Simulation summary

formula, symmetry, case, method, result
In2AlP2Sb, Imm2, "(010)-oriented surface, film thickness 4.2 Å", PW91, theoretical minimum direct band gap 0.927 eV
In3GaAs4, Cm, -, MACE-MPA-0 (machine-learned potential), volume 28 A^3/atom